Compound & System & Theory & Remark & Result \\
\hline
Si2H6* → SiH3SiH2* + H* on a RuSi(110) slab (CsCl type, Ru/Si-terminated) with a preadsorbed Si coverage of 14.4 nm⁻² & 0.97 nm² cell & rev-vdW-DF2 & this method missed its lab check on clean surfaces' barriers & intrinsic activation energy of the surface step, from the adsorbed reactant 0.67 eV; apparent activation energy relative to the gas-phase reactant 0.30 eV \\
the reaction cyclo[CH2CH2CH2CHCHCH]* → chd* + H* on Pt(111) & chd: 1,3-cyclohexadiene & RPBE//rev-vdW-DF2 & - & intrinsic activation energy of the surface step, from the adsorbed reactant 0.99 eV \\
*RuHCl(CO)3 → *RuCl(CO)3 + *H on the Al/Ru-terminated RuAl(110) facet & - & optB88-vdW//rev-vdW-DF2 & the same calculation in rev-vdW-DF2 missed its lab check & intrinsic activation energy of the surface step, from the adsorbed reactant 0.06 eV \\
reaction Ti(N(CH3)2)3(Cp)* → Ti(cyclo[CCHCHCHCH])(N(CH3)2)3* + H* on Si-terminated C54-TiSi2(111) & - & rev-vdW-DF2 & this method missed its lab check & intrinsic activation energy of the surface step, from the adsorbed reactant 1.04 eV; apparent activation energy relative to the gas-phase reactant -0.19 eV \\
the reaction Zr(C2H5)I3* → ZrI3* + C2H5* on Al-terminated D023-ZrAl3(110) & - & RPBE//rev-vdW-DF2 & - & intrinsic activation energy of the surface step, from the adsorbed reactant 0.38 eV \\
the reaction Rh(acac)(cod)* → Rh(acac)* + cod* on Rh(211) precovered with 5.6 CH3 per nm² & 1.78 nm² cell, acac: acetylacetonate, cod: 1,5-cyclooctadiene & optB88-vdW//rev-vdW-DF2 & the same calculation in rev-vdW-DF2 missed its lab check on clean surfaces' barriers; the layer rearranges into a higher form than its reference, and a lower one may exist; a lower path may have been missed; DFT didn't follow the whole path & intrinsic activation energy of the surface step, from the adsorbed reactant 3.00 eV; apparent activation energy relative to the gas-phase reactant 1.88 eV \\
elementary step Mo((CH3)3CN)2(NH2)* → Mo((CH3)3CN)2* + NH2* on the Mo/N-terminated β-Mo2N(001) surface & - & r²SCAN+rVV10//rev-vdW-DF2 & the same calculation in rev-vdW-DF2 missed its lab check; the program warned about an electronic state & intrinsic activation energy of the surface step, from the adsorbed reactant 0.56 eV \\
reaction CuCl* → Cu* + Cl* on Al-terminated θ-CuAl2(001) precovered with 19.2 H per nm² & 1.46 nm² cell & r²SCAN+rVV10//rev-vdW-DF2 & the same calculation in rev-vdW-DF2 missed its lab check on clean surfaces' barriers; the barrier may be too high, as the path starts above the reactants' lowest state; the saddle has no imaginary mode on a rigid slab; the surface itself rearranges; the layer rearranges into a higher form than its reference, and a lower one may exist; the saddle is mainly another motion than the bond's breaking & intrinsic activation energy of the surface step, from the adsorbed reactant 0.85 eV; apparent activation energy relative to the gas-phase reactant -3.53 eV \\
surface reaction cyclo[CCCHCHCH]* → CHCHCHCC* on a Ni2Al3(10-11) surface terminated by Al & - & r²SCAN+rVV10//rev-vdW-DF2 & the same calculation in rev-vdW-DF2 missed its lab check & intrinsic activation energy of the surface step, from the adsorbed reactant 2.16 eV \\
reaction Ru(cymene)(chd)* → Ru(chd)* + cymene* on Ru(0001) precovered with 5.7 NH per nm² & 1.59 nm² cell, chd: 1,3-cyclohexadiene, cymene: p-cymene & rev-vdW-DF2 & this method missed its lab check on clean surfaces' barriers; the path may rise further; only an estimate, as no saddle converged & intrinsic activation energy of the surface step, from the adsorbed reactant 1.07 eV \\
dissociation of adsorbed SiH2Cl2 into adsorbed SiHCl2 and H on CH2CHCH2-precovered Ni/Si-terminated NiSi(111) (1.7 CH2CHCH2/nm²) & 1.16 nm² cell & optB88-vdW//rev-vdW-DF2 & the same calculation in rev-vdW-DF2 missed its lab check on clean surfaces' barriers; the saddle is mainly another motion than the bond's breaking & intrinsic activation energy of the surface step, from the adsorbed reactant 0.24 eV; reverse activation barrier from the separately adsorbed products 1.52 eV; apparent activation energy relative to the gas-phase reactant -0.29 eV; ΔΔE_TS (covered − clean, each vs. gas phase) -0.07 eV \\
reaction Al(CH3)2Cl* → Al(CH3)Cl* + CH3* on Al/Ni-terminated NiAl(110) precovered with 3.0 (EtCp) per nm² & 1.64 nm² cell & r²SCAN+rVV10//rev-vdW-DF2 & the same calculation in rev-vdW-DF2 missed its lab check on clean surfaces' barriers; it may split as it lands & intrinsic activation energy of the surface step, from the adsorbed reactant 1.72 eV \\